Formula, Space group, Case, Theory, Remark, Result
"native oxide of tungsten, modeled as amorphous WO₃ with 4.1 OH per nm²", -, "reaction O-H* + Ru(acac)2(CO)2 → O-Ru(acac)(CO)2* + Hacac (Ru(acac)2(CO)2 = bis(acetylacetonato)dicarbonylruthenium), A = 1.46 nm² per cell", ωB97M-V//r²SCAN+rVV10, not checked against measurements; one patch of a glass that a learned potential made, "reaction energy to the adsorbed products, relative to the separated reactants -1.19 eV; E(separated products) − E(separated reactants) -0.21 eV; product desorption energy 0.98 eV"
clean (100) face of TiN versus amorphous Si₃N₄ carrying 4.3 NH₂ and 4.3 NH groups per square nanometer, -, "initial uptake of tricarbonyl(trimethylenemethane)ruthenium after the inhibitor benzotriazole (100 Pa; a full layer wherever it stays), partial pressure of the precursor: 10 Pa", transition-state theory on rev-vdW-DF2//r²SCAN+rVV10 (no better than guessing on published processes), "this method missed its lab check on sticking probabilities; first steps on ideal surfaces, not a film's selectivity; one patch of a glass that a learned potential made; the limits are for a further step that takes 1 s or no time; the slab has a lower form; this approach missed its lab check on selectivity; uptake on Si3N4 may be too low; uptake on TiN(100) is rough", "lower bound on log10 of the TiN(100):Si₃N₄ uptake-rate ratio at 150 °C -42.4; lower bound on log10 of the TiN(100):Si₃N₄ uptake-rate ratio at 250 °C -34.7; lower bound on log10 of the TiN(100):Si₃N₄ uptake-rate ratio at 350 °C -29.4; log10 of the TiN(100)/Si₃N₄ uptake rate ratio, upper limit, at 150 °C -36.4; log10 of the TiN(100)/Si₃N₄ uptake rate ratio, upper limit, at 250 °C -27.6; log10 of the TiN(100)/Si₃N₄ uptake rate ratio, upper limit, at 350 °C -23.5"
gas-phase reaction YCp2(OMe) → YCp2 + OMe, -, -, a collision-limit estimate on CCSD(T)//PBE0-D3(BJ), not checked against measurements; the program warned about an electronic state, upper-limit estimate of log10(k_∞ / s⁻¹) at T = 200 °C -35.4; upper-limit estimate of log10(k_∞ / s⁻¹) at T = 300 °C -26.1; upper-limit estimate of log10(k_∞ / s⁻¹) at T = 400 °C -19.5
interstitial H in amorphous InGaZnO4 (cooled at 3 K/ps), -, mean over O sites bonded to 2 In + 1 Zn, r2SCAN, a learned potential made the glass; not checked against measurements, "relative energy with respect to the average oxygen site, charge +1 -0.33 eV"
nickel monoaluminide, Pm-3m, "under equibiaxial tensile strain in the (111) plane, relaxed along the normal", r2SCAN, past the first instability in r2SCAN, tension-positive in-plane direct stress along [1-10] at the highest stress reached 31.1 GPa; in-plane normal stress perpendicular to [1-10] at maximum stress (tension positive) 31.1 GPa; d_min(Ni–Al) at peak stress (neighbor pairs of the unstrained lattice) 2.37 Å; largest separation of initially neighbouring nickel and aluminum atoms at the highest stress reached 2.87 Å; minimum Ni–Ni distance at maximum stress among atoms that are neighbors in the unstrained crystal 3.18 Å; longest Ni–Ni bond length at peak stress (bonds as defined in the unstrained crystal) 3.18 Å
gas-phase dissociative ionization e⁻ + W(NtBu) → W + NtBu⁺ (rearranged) + 2 e⁻, -, -, B2GP-PLYP-D3(BJ)//ωB97X-D3(BJ), not checked against measurements; spin-contaminated; a ground state's spin is unsure, thermodynamic threshold energy at 0 K 11.83 eV
a-C:H with 36 at.% H (modeled as C₉₆H₅₄), -, "one CH4 molecule, at the transition state in the bottleneck of one cell, centered 1.52 Å from the nearest atom of the unperturbed glass, shortest contact H···H 1.38 Å", r²SCAN+rVV10, the glass is a bond-switching model, harmonic vibrational frequency of the guest's 7th highest mode with the glass atoms frozen 1400 1/cm; harmonic vibrational frequency of the guest's 8th highest mode with the glass atoms frozen 1360 1/cm; harmonic vibrational frequency of the guest's 9th highest mode with the glass atoms frozen 1330 1/cm; harmonic vibrational frequency of the guest's 10th highest mode with the glass atoms frozen 730 1/cm; harmonic vibrational frequency of the guest's 11th highest mode with the glass atoms frozen 640 1/cm; harmonic vibrational frequency of the guest's 12th highest mode with the glass atoms frozen 560 1/cm
N(CH₃)₂* → CH₃NCH₂* + H* on the Sc/Si-terminated ScSi(010) surface (lattice constants c < a < b), -, -, optB88-vdW//rev-vdW-DF2, the same calculation in rev-vdW-DF2 missed its lab check, barrier height from the adsorbed reactant to the transition state 1.00 eV